Crystal  Space group  Case  Method  Remark  Result  experiment
Nb$_3$CP  Cmcm, No. 63  -  r²SCAN  -  formation enthalpy -0.83 eV atom⁻¹  -
YRhZn2  Cmcm  (010) surface  r²SCAN  on (010), next to Y and Zn  energy barrier for N$_2$ dissociation from the molecularly adsorbed state (r²SCAN) 0.92 eV; dissociative adsorption barrier of gas-phase N$_2$ (r2SCAN) 0.42 eV; r²SCAN co-adsorption energy of adjacent N$_2$ fragments -0.49 eV; E$_{TS}$ for N$_2$ dissociation in r2SCAN 0.416 eV  -
Th$_5$Pd$_2$  C2/c, No. 15  -  LDA  -  bulk elastic modulus 83 GPa  -
Ti$_3$Co$_{20}$B$_6$  Fm$\bar{3}$m, No. 225  compare: mixture  RPBE  -  volume V from the Hammer–Hansen–Nørskov functional (RPBE) 10.19 Å^3/atom; energy of formation E$_f$ at the RPBE level -0.317 eV atom⁻¹; RPBE max. site moment 1.18 μB  -
C$_2$N$_2$  Pbca, No. 61  -  r²SCAN+rVV10  -  atomic volume 15.9 Å^3/atom  -
In4SnO8  C2/m  -  r²SCAN  -  formation enthalpy -1.76 eV atom⁻¹  -
Cu$_2$SiSe$_3$  Imm2, No. 44  -  r²SCAN  -  crystallographic density D$_x$ 5.23 g/cm^3; energy relative to the most stable decomposition products 27 meV per atom; N(E$_F$) 0.06 per eV per atom  Cu2SiSe3 (β, monoclinic, Cc): density 5.15 g/cm³
TiMn2GaC2  P63/mmc  -  r²SCAN  -  atomic volume 11.0 Å^3/atom  -
Sr2CdWO6(10-1) slab  P21/c  -  r²SCAN  perhaps lowered by a distortion  surface formation energy 1.04 J m-2  -
K$_2$MnAs$_2$  Ibam, No. 72  -  r²SCAN  -  crystallographic density D$_x$ 3.12 g/cm^3; energy relative to the most stable decomposition products 119 meV per atom; E$_{coh}$ 2.67 eV atom⁻¹; N(E$_F$) 0.39 per eV per atom  -
Sr2PdGa  R3m  -  r²SCAN+rVV10  -  crystallographic density D$_x$ 4.38 g/cm^3; energy relative to the most stable decomposition products 24 meV per atom; E$_{coh}$ 3.39 eV atom⁻¹; N(E$_F$) 0.88 per eV per atom  -
Sr4ZrO6  R-3c  -  DD-r²SCANH with spin-orbit coupling  -  E$_g$^dir − E$_g$ (DD-r2SCANH) 0.05 eV  -
Cs$_3$(SeH)Se  P2$_1$/c, No. 14  -  r²SCAN+rVV10  -  separation between the STH level and the top of the valence band 0.86 eV; stabilisation energy of the self-trapped hole relative to the delocalised hole 0.391 eV  -
LiZn$_2$GaS$_4$  I$\bar{4}$2m, No. 121  -  HSE06  -  computed lowest direct bandgap 3.80 eV; computed band-gap energy (incl. SOC) 3.78 eV  -
Hg2Cd3TeSe4  Imm2  -  r²SCAN  -  r2SCAN-calculated ε$_{inf}$ 9.61  -
Ca$_2$(O$_2$)F$_2$  C2/m, No. 12  -  HSE06  -  computed lowest direct bandgap 6.31 eV  -
Mn$_3$GaVSe$_8$  R3m, No. 160  -  r²SCAN  -  net magnetization 0.00 T; absolute DOS spin polarization at E$_F$ 0.00 %  -
In$_4$As$_3$P  Pmm2, No. 25  Li substituting for In ($\mathrm{Li_{In}}$)  a hydrogen-like model (on r²SCAN+rVV10's band mass)  a hydrogen-like estimate  deepest defect level from the nearest band edge (DD-RSH-CAM) 0.07 eV  -
SrY2F8  C2/m  -  r²SCAN  -  atomic volume 13.2 Å^3/atom  -
Bi2SbSe3  P-3m1  neutral Bi vacancy  r²SCAN+rVV10  -  ΔM$_{tot}$ per vacancy 0.00 μB  -
LiGdZn2Ge2  P-3m1  (01-12) surface  r²SCAN  -  work function 4.01 eV  -
Y$_3$O$_4$Cl  Cmcm, No. 63  -  r²SCAN  -  bulk elastic modulus 111 GPa  -
Tl$_2$Zn$_3$F$_8$  C2/m, No. 12  -  r²SCAN+rVV10  -  shear modulus μ 11 GPa; E 31 GPa  -
CaYIO6  P-31c  -  DD-r²SCANH with spin-orbit coupling  -  E$_g$^dir − E$_g$ (DD-r2SCANH) 0.04 eV  -
Sr8Rh3RuO16  I-4  -  r²SCAN  -  formation enthalpy -2.28 eV atom⁻¹  -
A15 V$_3$Co (111)  -  spin-unpolarized  r²SCAN  -  surface formation energy 3.28 J m-2  -
DyCrSe$_3$  Pnma, No. 62  -  r²SCAN+rVV10  -  atomic volume 21.0 Å^3/atom  -
La3BiO6  Ia-3  -  the study of doping limits (r²SCAN, against HSE06's band edges)  -  p-type doping limit relative to the valence band maximum 0.66 eV; depth of the n-type pinning level below the bottom of the conduction band 2.03 eV  -
Zr2PdGa3  Cm  neutral Pd vacancy  r²SCAN  -  ΔM$_{tot}$ per vacancy 0.00 μB  -
ferberite (FeWO$_4$)  P2/c, No. 13  -  r²SCAN+U  -  crystallographic density D$_x$ 7.46 g/cm^3; energy relative to the most stable decomposition products -78 meV per atom  density 7.51 g/cm³ (ferberite)
Sr23PbNb4O32  Cm  -  r²SCAN  -  net magnetic moment μ 0.00 μ_B/atom  -
NpRuGa2  Cmcm  -  r²SCAN  -  formation enthalpy -0.50 eV atom⁻¹  -